Calculated properties

Calculations on the reaction [C2H3O2]* + Mo(C6H6)2 → [C2H3O2]Mo(C6H6)* + C6H6 at a full inhibitor layer of acetic acid (bound by AcOH + OH* → C2H3O2* + H2O; 3.4 per nm²) on amorphous SiO2 film surface with an areal OH density of 4.1/nm² (supercell area of 1.45 nm²) with r²SCAN+rVV10 (remark: not checked against measurements; a structure isn't fully relaxed; from a constrained structure, not a true saddle; one patch of a glass that a learned potential made; the slab has a lower form) yield a saddle-point energy relative to the isolated reactants of 1.36 eV.